Computed values

adsorbate-free TiN(100) versus a-Si₃N₄ with coverages of 4.3 NH₂ nm⁻² and 4.3 NH nm⁻², initial uptake of bis(ethylcyclopentadienyl)ruthenium after the inhibitor trimethoxy(propyl)silane (100 Pa; a layer with a one-molecule gap in each cell wherever it stays), precursor at 10 Pa
functional: transition-state theory on optB88-vdW//r2SCAN+rVV10 (no better than guessing on published processes)
remark: r2SCAN+rVV10 missed its lab check on sticking probabilities; first steps on ideal surfaces, not a film's selectivity; one patch of a glass that a learned potential made; the limits are for a further step that takes 1 s or no time; the slab has a lower form; this approach missed its lab check on selectivity
lower bound on log₁₀(r_TiN(100)/r_Si₃N₄) at 250 °C: 11.6
lower bound on log₁₀(r_TiN(100)/r_Si₃N₄) at 350 °C: 9.8
log10 of the TiN(100)/Si₃N₄ uptake rate ratio, upper limit, at 250 °C: 13.9
log10 of the TiN(100)/Si₃N₄ uptake rate ratio, upper limit, at 350 °C: 11.8